Crystal  Space group  Theory  Volume per atom [Å^3/atom]
LiZn4PBi2  P4/mmm  DFT (PBEsol)  26.5